DFT results

| Formula | System | Functional | Energy relative to the unstrained cell [meV/atom] | Mean in-plane stress, positive in tension [GPa] |
|---|---|---|---|---|
| cubic dititanium carbide | biaxially strained by -0.8% in the (110) plane | PET-MAD-S 1.6 (machine-learned potential) | 1.631 | -2.494 |